Simulation summary

formula	symmetry	theory	average volume per atom [Å³/atom]
gallium bismuthide	P3̄m1, #164	r2SCAN+rVV10	29.6
NbRe	Pm3̄m, #221	r2SCAN	16.2
La₃Lu₂Al₃O₁₂	Ia3̄d, #230	r2SCAN	13.4
LuYBi₂	R3̄m, #166	r2SCAN	30.8